[r2SCAN] (110)-oriented tetragonal AgCu2Zn3 surface (#123), 4.0 Å film: workfunction = 4.31 eV
[r2SCAN] (111)-oriented body-centered cubic V surface, 16.2 Å film: workfunction = 3.90 eV; vs lab value: V (Im-3m): work function = 4.3 eV (bulk)
[HISS] (001)-oriented tetragonal Nb2Sn surface (#139), 9.1 Å film: workfunction = 3.56 eV
[PBEsol] (111)-oriented cubic In2NNi6 surface (#225), 17.3 Å film: workfunction = 4.87 eV
[AM05] (001)-oriented orthorhombic CaInMg surface (#62), 8.7 Å film: workfunction = 2.61 eV
[HSE06] (110)-oriented tetragonal MgTiZr2 surface (#123), 6.4 Å film: workfunction = 3.68 eV
[r2SCAN] PtAu2 (P-3m1), (10-10) surface, 12.2 Å film: workfunction = 5.25 eV
[PBEsol] CrPdAs (Pnma), (001) surface, 7.5 Å film: workfunction = 4.47 eV
[HISS] V3Cr4 (R3m), (11-20) surface, 4.0 Å film: workfunction = 4.65 eV
[HSE06] (110)-oriented tetragonal Pd2SrZr surface (#123), 4.8 Å film: workfunction = 2.84 eV
[HSE06] (010)-oriented monoclinic Au2NiPdSn6 surface (#14), 6.4 Å film: workfunction = 4.37 eV
[vdW-DF-cx] AlMo, (100) film, about 8 Å thick: workfunction = 3.89 eV
[PBEsol] (0001)-oriented hexagonal AgPd3 surface (#194), 4.6 Å film: workfunction = 5.22 eV
[HISS] (001)-oriented orthorhombic Ga2Os surface (#70), 8.7 Å film (remark: doubtful: the k-mesh, or the interpolation on it, may be too coarse): workfunction = 4.50 eV
[HISS] (110)-oriented tetragonal Al2Co3Cu surface (#99), 5.9 Å film: workfunction = 4.46 eV
[HSE06] (110)-oriented triclinic Cu2LaNi surface (#2), 12.1 Å film: workfunction = 2.95 eV
[PBEsol] (010)-oriented monoclinic CaIn2Ni2 surface (#12), 11.9 Å film: workfunction = 3.80 eV
[PBEsol] I3Ru, Pt atom occupying a Ru lattice site in a sheet, 1 in 8: workfunction = 5.13 eV
[LDA] (101)-oriented tetragonal Al3NbPd2 surface (#123), 8.5 Å film: workfunction = 4.39 eV
[HSE06] Al2TiV, (100) film, about 8 Å thick ({110} on the underlying tetragonal axes), with Ga for the outermost Al: workfunction = 4.19 eV
[HISS] (11-20)-oriented rhombohedral Al2CuTi surface (#166), 5.6 Å film: workfunction = 3.98 eV
[r2SCAN+D4] (100)-oriented orthorhombic ordered Sb2Se0.5Te2.5 surface (#44), 6.5 Å film: workfunction = 4.64 eV
[r2SCAN] (110)-oriented tetragonal Hf4RuZn3 surface (#123), 6.9 Å film: workfunction = 4.35 eV
[rVV10] rhombohedral Cl2Lu2Pb (#166), sheet, 3 layers: workfunction = 3.51 eV